Simulation summary

clean TiN(100), MoCl5 adsorbed on a full inhibitor layer of isopropanol (bound by iPrOH → C3H7O* + ½ H2; 5.0 per nm²), 1.78 nm² supercell
functional: r2SCAN+rVV10
remark: the adsorbed precursor is ionized, so this holds only at about one per cell
shortest distance from the molecule's Cl to an inhibitor's H: 2.66 angstrom
precursor Mo height above the top non-hydrogen atom of the undisturbed layer: 2.6 angstrom
adsorbate net charge from Bader analysis: -0.88 e

amorphous HfO2 with 6.7 OH/nm², HfCl4 adsorbed on a full inhibitor layer of hexafluoroacetylacetone (enol) (bound by Hhfac + OH* → C5HO2F6* + H2O; 2.5 per nm²), less one molecule per cell,, 1.19 nm² supercell
functional: r2SCAN+rVV10
remark: not checked against measurements; includes a rearrangement of the surface; one patch of a glass that a learned potential made; the reference layer relaxed to a lower form
energy change on adsorption of the intact molecule (negative if bound): -1.62 eV

bare tungsten(110), reaction CHO2* + H2 → HCOOH + H* at a full inhibitor layer of HCOOH (bound by HCOOH → CHO2* + ½ H2; 7.4 per nm²), 1.48 nm² slab cell, gas phase at 10 Pa
functional: transition-state theory on rev-vdW-DF2//r2SCAN+rVV10
remark: r2SCAN+rVV10 missed its lab check on layers' densities and losses; a higher saddle may lie on the way
Arrhenius activation energy for reaction from the adsorbed state (250 °C): 0.92 eV
log10 k_fwd (k_fwd in s⁻¹, adsorbed reactant) at 250 °C: 2.8
log10(k_−1/s⁻¹) for the reverse step at 250 °C: 12.9
log10 of the reaction probability at 250 °C: -15.2

amorphous SiO2 with 4.1 OH/nm², Mo(CO)6 adsorbed on a full inhibitor layer of octylphosphonic acid (bound by OctPO3H2 + OH* → PC8H18O3* + H2O; 4.1 per nm²), 1.45 nm² supercell
functional: transition-state theory on r2SCAN+rVV10
remark: not checked against measurements; one patch of a glass that a learned potential made; the slab has a lower form; with estimated vibrations
Arrhenius parameter Ea of molecular desorption at 250 °C: 0.40 eV
log10 of the pre-exponential factor for molecular desorption in s⁻¹ at 250 °C: 16.4
common logarithm of k_des in s⁻¹ for the molecularly adsorbed species leaving intact at 150 °C: 11.7
common logarithm of k_des in s⁻¹ for the molecularly adsorbed species leaving intact at 250 °C: 12.6

bare ruthenium(0001), reaction HfCp(NMe2)3 → C11H22HfN3* + H* (by C-H scission; HfCp(NMe2)3 = (cyclopentadienyl)tris(dimethylamido)hafnium) at a full inhibitor layer of butyltrihydroxysilane (bound by Si(nBu)(OH)3 → SiC4H11O3* + ½ H2; 5.1 per nm²), 1.57 nm² slab cell, gas phase at 10 Pa
functional: transition-state theory on r2SCAN+rVV10
remark: not checked against measurements; from a constrained structure, not a true saddle; with estimated vibrations
log10(ν / s⁻¹) of the reaction out of the adsorbed state at 250 °C: 8.4
log10 k_fwd (k_fwd in s⁻¹, adsorbed reactant) at 250 °C: -49.9